Relaxed structures from a DFT study of V on Si's site at the 90° Shockley partial in Si (Fd-3m)

They can include metastable forms and reference structures, such as a clean host or a free molecule. Learned potentials proposed many of the starting structures, and made any amorphous part.

The defect in the dipole's cell (Si575V, net moment 3 μB), relaxed in r2SCAN:
576
Lattice="18.8433 -18.9121 -0.0004 21.0148 18.9121 -0.0003 0 0 15.3992" pbc="T T T"
Si 23.081 -12.991 0.046
Si 18.67 -12.2 0.043
Si 25.255 -12.159 0.036
Si 11.931 -9.846 0.035
Si 18.638 -9.839 -0.001
Si 14.17 -9.046 0.002
Si 9.706 -5.787 0.05
Si 30.718 5.8 0.048
Si 28.512 9.858 0.026
Si 15.169 12.17 0.034
Si 17.345 13.002 0.05
Si 21.004 -16.152 0.108
Si 16.553 -15.346 0.098
Si 16.454 -12.986 0.052
Si 7.477 -6.655 0.056
Si 9.697 -3.372 0.07
Si 31.777 -2.885 0.128
Si 5.067 -2.75 0.115
Si 35.354 2.764 0.111
Si 8.646 2.895 0.129
Si 30.728 3.384 0.068
Si 4.339 3.567 0.105
Si 32.948 6.668 0.054
Si 21.753 12.207 0.052
Si 23.969 12.994 0.056
Si 17.24 15.357 0.104
Si 23.868 15.356 0.1
Si 19.413 16.179 0.101
Si 37.938 -0.38 0.197
Si 2.479 0.402 0.201
Si 4.736 -0.394 0.267
Si 35.682 0.41 0.265
Si 31.334 -0.606 0.534
Si 9.088 0.617 0.534
Si 29.063 -0.616 1.421
Si 11.358 0.626 1.421
Si 15.744 -0.396 1.685
Si 22.416 -0.383 1.746
Si 18.007 0.395 1.746
Si 24.679 0.406 1.684
Si 26.371 -5.924 1.838
Si 26.433 -3.586 1.798
Si 13.149 -3.474 1.823
Si 19.902 -3.539 1.822
Si 28.648 -2.898 1.781
Si 15.449 -2.741 1.815
Si 22.137 -2.733 1.81
Si 18.287 2.744 1.809
Si 24.974 2.751 1.813
Si 11.775 2.908 1.78
Si 27.275 3.486 1.82
Si 13.99 3.595 1.797
Si 20.522 3.554 1.818
Si 14.055 5.935 1.838
Si 15.294 -9.835 1.931
Si 21.946 -9.843 1.917
Si 28.52 -9.798 1.861
Si 17.525 -9.053 1.918
Si 24.142 -9.037 1.905
Si 30.739 -6.787 1.856
Si 17.56 -6.689 1.874
Si 24.165 -6.692 1.862
Si 13.084 -5.854 1.879
Si 19.792 -5.899 1.863
Si 20.635 5.913 1.865
Si 27.338 5.867 1.878
Si 16.26 6.705 1.861
Si 22.877 6.685 1.851
Si 9.687 6.798 1.857
Si 22.939 9.031 1.861
Si 16.268 9.053 1.89
Si 11.904 9.809 1.861
Si 18.462 9.849 1.915
Si 25.146 9.838 1.913
Si 17.691 -16.14 2.031
Si 19.891 -15.349 2.024
Si 13.089 -13.012 1.985
Si 19.783 -12.992 1.974
Si 15.316 -12.206 1.971
Si 21.982 -12.199 1.964
Si 10.816 -9.024 1.961
Si 10.827 -6.619 1.963
Si 32.919 -5.981 1.966
Si 6.314 -5.89 1.986
Si 32.857 -3.648 2.04
Si 6.246 -3.516 2.026
Si 34.987 -2.755 2.04
Si 8.466 -2.65 2.031
Si 31.957 2.661 2.03
Si 5.437 2.769 2.04
Si 34.178 3.528 2.023
Si 7.567 3.66 2.042
Si 7.507 5.991 1.967
Si 29.596 6.632 1.96
Si 29.613 9.037 1.961
Si 18.446 12.208 1.966
Si 25.103 12.212 1.975
Si 20.638 13.027 1.973
Si 20.523 15.379 2.011
Si 22.732 16.15 2.034
Si 1.407 -0.4 2.12
Si 39.013 0.412 2.118
Si 34.618 -0.408 2.214
Si 5.805 0.423 2.213
Si 8.085 -0.313 2.394
Si 32.338 0.324 2.393
Si 12.37 -0.31 3.416
Si 28.049 0.316 3.415
Si 25.755 -0.396 3.584
Si 14.662 0.398 3.586
Si 29.651 -3.746 3.732
Si 16.553 -3.537 3.746
Si 23.204 -3.527 3.738
Si 18.814 -2.749 3.742
Si 25.426 -2.739 3.714
Si 12.022 -2.65 3.74
Si 19.085 -0.397 3.677
Si 21.34 0.413 3.677
Si 14.99 2.738 3.714
Si 28.398 2.658 3.738
Si 21.611 2.766 3.741
Si 17.207 3.524 3.737
Si 23.873 3.554 3.743
Si 10.773 3.756 3.731
Si 18.638 -9.839 3.848
Si 25.225 -9.825 3.834
Si 20.852 -9.048 3.836
Si 27.422 -9.049 3.788
Si 14.198 -6.665 3.809
Si 20.885 -6.688 3.793
Si 27.426 -6.729 3.768
Si 29.646 -6.051 3.769
Si 16.452 -5.9 3.793
Si 23.099 -5.885 3.781
Si 17.314 5.873 3.78
Si 23.969 5.917 3.79
Si 10.78 6.062 3.77
Si 13 6.74 3.767
Si 19.516 6.684 3.789
Si 26.224 6.68 3.806
Si 19.508 9.025 3.834
Si 13.004 9.061 3.789
Si 15.202 9.835 3.834
V 21.791 9.868 3.844
Si 16.553 -15.346 3.947
Si 16.453 -12.986 3.902
Si 23.081 -12.992 3.896
Si 18.669 -12.2 3.892
Si 25.255 -12.159 3.886
Si 11.931 -9.845 3.885
Si 14.169 -9.046 3.851
Si 7.472 -6.657 3.906
Si 9.702 -5.789 3.9
Si 9.694 -3.374 3.92
Si 30.727 3.384 3.918
Si 30.717 5.8 3.898
Si 32.948 6.668 3.904
Si 26.253 9.061 3.851
Si 28.492 9.855 3.885
Si 15.172 12.17 3.886
Si 21.737 12.313 3.909
Si 17.347 13.003 3.896
Si 23.973 13.01 3.904
Si 23.884 15.368 3.949
Si 21.004 -16.151 3.958
Si 31.777 -2.885 3.977
Si 5.077 -2.737 3.964
Si 35.355 2.762 3.962
Si 8.646 2.896 3.979
Si 4.34 3.566 3.955
Si 17.241 15.357 3.955
Si 19.419 16.167 3.959
Si 4.741 -0.386 4.117
Si 37.94 -0.388 4.05
Si 2.48 0.403 4.051
Si 35.684 0.407 4.116
Si 31.334 -0.607 4.383
Si 9.088 0.618 4.385
Si 29.063 -0.616 5.271
Si 11.359 0.626 5.272
Si 15.744 -0.396 5.535
Si 24.68 0.406 5.533
Si 26.433 -3.586 5.647
Si 28.648 -2.899 5.631
Si 22.416 -0.383 5.595
Si 18.007 0.395 5.596
Si 11.776 2.909 5.631
Si 13.99 3.596 5.647
Si 28.52 -9.798 5.71
Si 30.739 -6.787 5.706
Si 17.56 -6.689 5.723
Si 24.165 -6.693 5.711
Si 13.084 -5.853 5.729
Si 19.792 -5.899 5.713
Si 26.371 -5.924 5.688
Si 13.149 -3.473 5.673
Si 19.902 -3.539 5.671
Si 15.449 -2.741 5.665
Si 22.137 -2.733 5.659
Si 18.287 2.744 5.658
Si 24.975 2.751 5.662
Si 27.275 3.486 5.67
Si 20.523 3.556 5.67
Si 14.055 5.936 5.689
Si 20.634 5.916 5.707
Si 27.338 5.867 5.727
Si 16.261 6.706 5.708
Si 22.872 6.697 5.729
Si 9.686 6.798 5.707
Si 11.904 9.809 5.711
Si 13.089 -13.012 5.834
Si 19.783 -12.992 5.823
Si 15.316 -12.207 5.821
Si 21.982 -12.199 5.814
Si 15.294 -9.835 5.781
Si 21.946 -9.843 5.766
Si 17.526 -9.053 5.767
Si 10.816 -9.024 5.811
Si 24.142 -9.037 5.754
Si 10.827 -6.619 5.812
Si 32.919 -5.98 5.815
Si 6.316 -5.888 5.837
Si 7.507 5.991 5.817
Si 29.596 6.632 5.811
Si 22.943 9.049 5.822
Si 29.613 9.037 5.811
Si 16.271 9.054 5.767
Si 25.151 9.841 5.8
Si 18.465 9.852 5.766
Si 18.446 12.211 5.815
Si 25.106 12.215 5.821
Si 20.634 13.041 5.838
Si 17.691 -16.14 5.88
Si 19.891 -15.349 5.874
Si 32.857 -3.648 5.89
Si 6.246 -3.514 5.876
Si 34.987 -2.755 5.89
Si 8.467 -2.649 5.883
Si 31.957 2.661 5.88
Si 5.437 2.769 5.892
Si 34.178 3.528 5.873
Si 7.567 3.66 5.892
Si 20.521 15.388 5.894
Si 22.733 16.152 5.881
Si 1.408 -0.399 5.97
Si 39.013 0.412 5.97
Si 34.618 -0.408 6.065
Si 5.806 0.423 6.067
Si 8.085 -0.312 6.245
Si 32.338 0.324 6.243
Si 12.375 -0.305 7.266
Si 28.05 0.316 7.265
Si 25.755 -0.395 7.434
Si 14.669 0.406 7.436
Si 19.084 -0.399 7.527
Si 21.339 0.41 7.527
Si 27.422 -9.05 7.637
Si 20.885 -6.688 7.642
Si 27.426 -6.73 7.617
Si 29.646 -6.052 7.619
Si 16.452 -5.901 7.643
Si 23.099 -5.885 7.631
Si 29.651 -3.746 7.582
Si 16.553 -3.538 7.596
Si 23.204 -3.527 7.588
Si 18.814 -2.75 7.592
Si 25.426 -2.739 7.563
Si 12.026 -2.646 7.59
Si 28.399 2.658 7.587
Si 14.999 2.75 7.564
Si 21.611 2.761 7.59
Si 17.221 3.541 7.586
Si 23.876 3.538 7.599
Si 10.772 3.756 7.582
Si 17.327 5.899 7.629
Si 23.974 5.898 7.642
Si 10.778 6.061 7.621
Si 12.998 6.739 7.618
Si 19.542 6.703 7.636
Si 12.992 9.06 7.643
Si 23.081 -12.991 7.746
Si 18.67 -12.201 7.742
Si 25.255 -12.159 7.736
Si 11.932 -9.846 7.735
Si 18.638 -9.839 7.697
Si 25.224 -9.825 7.684
Si 14.17 -9.046 7.701
Si 20.852 -9.047 7.685
Si 14.198 -6.665 7.658
Si 30.718 5.799 7.747
Si 26.226 6.679 7.657
Si 19.576 9.064 7.68
Si 26.282 9.063 7.71
Si 15.185 9.836 7.69
Si 21.796 9.848 7.706
Si 28.513 9.859 7.744
Si 15.168 12.171 7.737
Si 21.752 12.213 7.742
Si 17.344 13.003 7.743
Si 21.004 -16.151 7.808
Si 16.553 -15.346 7.797
Si 16.454 -12.986 7.751
Si 7.478 -6.654 7.755
Si 9.707 -5.787 7.75
Si 9.697 -3.371 7.771
Si 31.777 -2.885 7.827
Si 5.067 -2.75 7.814
Si 35.354 2.764 7.812
Si 8.646 2.895 7.83
Si 30.728 3.384 7.768
Si 4.339 3.567 7.806
Si 32.948 6.667 7.754
Si 23.969 12.996 7.751
Si 17.239 15.358 7.807
Si 23.869 15.358 7.799
Si 19.412 16.183 7.819
Si 37.937 -0.378 7.906
Si 2.479 0.403 7.901
Si 4.736 -0.394 7.966
Si 35.681 0.41 7.967
Si 31.334 -0.607 8.233
Si 9.089 0.618 8.235
Si 29.063 -0.617 9.12
Si 11.36 0.627 9.122
Si 15.745 -0.395 9.385
Si 22.417 -0.385 9.445
Si 18.007 0.397 9.446
Si 24.681 0.401 9.386
Si 26.371 -5.926 9.536
Si 26.433 -3.588 9.496
Si 13.15 -3.472 9.523
Si 19.902 -3.539 9.521
Si 28.647 -2.899 9.48
Si 15.45 -2.74 9.515
Si 22.138 -2.734 9.509
Si 18.288 2.747 9.508
Si 24.978 2.744 9.517
Si 11.776 2.909 9.481
Si 27.276 3.484 9.521
Si 13.991 3.596 9.496
Si 20.524 3.553 9.518
Si 14.055 5.935 9.538
Si 15.296 -9.835 9.629
Si 21.945 -9.843 9.616
Si 28.515 -9.799 9.563
Si 17.527 -9.053 9.617
Si 24.141 -9.037 9.603
Si 30.737 -6.787 9.557
Si 17.56 -6.689 9.573
Si 24.164 -6.693 9.561
Si 13.086 -5.853 9.579
Si 19.792 -5.899 9.563
Si 20.633 5.914 9.559
Si 27.339 5.866 9.577
Si 16.261 6.705 9.559
Si 22.867 6.703 9.567
Si 9.685 6.797 9.557
Si 16.282 9.05 9.604
Si 22.896 9.071 9.624
Si 11.897 9.809 9.564
Si 25.133 9.847 9.629
Si 18.481 9.853 9.611
Si 17.692 -16.137 9.732
Si 19.891 -15.348 9.724
Si 13.09 -13.013 9.684
Si 19.784 -12.991 9.673
Si 15.317 -12.206 9.67
Si 21.982 -12.198 9.664
Si 10.824 -9.023 9.665
Si 10.83 -6.619 9.663
Si 32.917 -5.98 9.666
Si 6.319 -5.888 9.686
Si 32.855 -3.648 9.741
Si 6.245 -3.515 9.725
Si 34.984 -2.756 9.74
Si 8.466 -2.65 9.732
Si 31.958 2.661 9.729
Si 5.436 2.767 9.741
Si 34.178 3.528 9.724
Si 7.566 3.659 9.742
Si 7.506 5.991 9.667
Si 29.598 6.631 9.661
Si 29.623 9.036 9.667
Si 18.443 12.21 9.663
Si 25.106 12.219 9.671
Si 20.643 13.004 9.673
Si 20.53 15.362 9.726
Si 22.73 16.152 9.732
Si 1.407 -0.399 9.819
Si 39.015 0.417 9.822
Si 34.617 -0.409 9.915
Si 5.803 0.42 9.915
Si 8.084 -0.313 10.094
Si 32.337 0.324 10.094
Si 12.375 -0.305 11.116
Si 28.05 0.315 11.114
Si 25.758 -0.403 11.282
Si 14.669 0.406 11.286
Si 29.649 -3.746 11.432
Si 16.554 -3.537 11.446
Si 23.204 -3.529 11.438
Si 18.815 -2.749 11.442
Si 25.427 -2.744 11.413
Si 12.025 -2.646 11.439
Si 19.084 -0.397 11.377
Si 21.34 0.41 11.376
Si 28.401 2.657 11.437
Si 14.999 2.75 11.414
Si 21.611 2.763 11.44
Si 17.221 3.541 11.436
Si 23.873 3.549 11.443
Si 10.773 3.757 11.431
Si 18.638 -9.839 11.547
Si 25.221 -9.825 11.534
Si 20.853 -9.048 11.536
Si 27.416 -9.049 11.487
Si 14.2 -6.665 11.508
Si 20.885 -6.688 11.492
Si 27.424 -6.729 11.467
Si 29.643 -6.051 11.469
Si 16.454 -5.9 11.493
Si 23.099 -5.886 11.481
Si 17.326 5.899 11.48
Si 23.97 5.914 11.49
Si 10.779 6.061 11.47
Si 12.999 6.74 11.467
Si 19.542 6.701 11.49
Si 26.226 6.678 11.506
Si 13.001 9.06 11.488
Si 19.572 9.062 11.535
Si 15.199 9.835 11.533
Si 21.789 9.85 11.545
Si 16.553 -15.344 11.647
Si 16.453 -12.984 11.601
Si 23.08 -12.992 11.596
Si 18.67 -12.2 11.592
Si 25.254 -12.159 11.585
Si 11.94 -9.846 11.585
Si 14.175 -9.046 11.551
Si 7.476 -6.655 11.605
Si 9.706 -5.787 11.599
Si 9.696 -3.371 11.62
Si 30.729 3.383 11.617
Si 30.72 5.798 11.597
Si 32.95 6.668 11.603
Si 26.257 9.06 11.551
Si 28.498 9.858 11.585
Si 15.17 12.17 11.585
Si 21.752 12.213 11.595
Si 17.346 13.001 11.596
Si 23.97 12.996 11.603
Si 23.868 15.357 11.649
Si 21.004 -16.152 11.657
Si 31.775 -2.884 11.677
Si 5.066 -2.751 11.664
Si 35.356 2.762 11.661
Si 8.646 2.895 11.679
Si 4.339 3.567 11.655
Si 17.24 15.356 11.655
Si 19.418 16.164 11.659
Si 4.736 -0.395 11.816
Si 37.942 -0.39 11.751
Si 2.479 0.402 11.751
Si 35.685 0.406 11.816
Si 31.333 -0.606 12.083
Si 9.088 0.617 12.085
Si 29.062 -0.617 12.971
Si 11.359 0.627 12.971
Si 15.745 -0.395 13.235
Si 24.682 0.398 13.228
Si 26.433 -3.587 13.348
Si 28.647 -2.899 13.331
Si 22.417 -0.385 13.294
Si 18.007 0.396 13.295
Si 11.776 2.909 13.33
Si 13.991 3.596 13.346
Si 28.515 -9.799 13.409
Si 30.737 -6.787 13.405
Si 17.56 -6.689 13.423
Si 24.164 -6.693 13.412
Si 13.086 -5.853 13.428
Si 19.792 -5.899 13.413
Si 26.37 -5.925 13.388
Si 13.15 -3.472 13.372
Si 19.902 -3.539 13.371
Si 15.45 -2.74 13.364
Si 22.138 -2.734 13.359
Si 18.288 2.746 13.359
Si 24.979 2.741 13.356
Si 27.277 3.484 13.368
Si 20.524 3.552 13.369
Si 14.054 5.935 13.388
Si 20.633 5.913 13.413
Si 27.34 5.865 13.427
Si 16.26 6.704 13.41
Si 22.867 6.702 13.422
Si 9.685 6.797 13.406
Si 11.897 9.809 13.407
Si 13.09 -13.013 13.534
Si 19.784 -12.991 13.523
Si 15.317 -12.206 13.521
Si 21.982 -12.198 13.514
Si 15.296 -9.835 13.482
Si 21.945 -9.843 13.466
Si 17.527 -9.053 13.468
Si 10.823 -9.023 13.507
Si 24.141 -9.037 13.455
Si 10.829 -6.619 13.512
Si 32.917 -5.98 13.515
Si 6.319 -5.888 13.536
Si 7.506 5.99 13.517
Si 29.598 6.631 13.509
Si 16.282 9.05 13.454
Si 29.623 9.036 13.505
Si 22.895 9.069 13.457
Si 25.132 9.846 13.482
Si 18.482 9.852 13.47
Si 18.443 12.209 13.517
Si 25.106 12.218 13.523
Si 20.643 13.002 13.531
Si 17.691 -16.137 13.579
Si 19.891 -15.348 13.574
Si 32.855 -3.648 13.589
Si 6.244 -3.516 13.575
Si 34.985 -2.756 13.589
Si 8.466 -2.65 13.582
Si 31.958 2.661 13.579
Si 5.436 2.767 13.59
Si 34.178 3.528 13.572
Si 7.566 3.659 13.591
Si 20.53 15.36 13.575
Si 22.73 16.151 13.583
Si 1.407 -0.4 13.669
Si 39.014 0.416 13.667
Si 34.618 -0.409 13.763
Si 5.803 0.419 13.764
Si 8.084 -0.313 13.944
Si 32.338 0.324 13.943
Si 12.375 -0.305 14.966
Si 28.049 0.316 14.965
Si 25.755 -0.395 15.134
Si 14.668 0.406 15.135
Si 19.084 -0.399 15.226
Si 21.34 0.409 15.225
Si 27.422 -9.05 15.338
Si 20.885 -6.688 15.343
Si 27.426 -6.73 15.318
Si 29.645 -6.051 15.319
Si 16.452 -5.901 15.343
Si 23.099 -5.885 15.331
Si 29.65 -3.746 15.282
Si 16.553 -3.538 15.295
Si 23.204 -3.527 15.288
Si 18.814 -2.75 15.291
Si 25.426 -2.739 15.264
Si 12.025 -2.646 15.289
Si 14.999 2.75 15.264
Si 28.399 2.658 15.287
Si 21.611 2.759 15.29
Si 17.221 3.54 15.287
Si 23.878 3.533 15.282
Si 10.772 3.756 15.28
Si 17.327 5.898 15.331
Si 23.977 5.888 15.333
Si 10.778 6.061 15.319
Si 12.998 6.739 15.317
Si 19.542 6.702 15.343
Si 12.991 9.06 15.332
Si 25.224 -9.825 15.384
Si 20.853 -9.047 15.386
Si 14.198 -6.665 15.358
Si 26.226 6.678 15.355
Si 19.577 9.062 15.391
Si 26.28 9.062 15.394
Si 15.185 9.835 15.375
Si 21.798 9.843 15.387
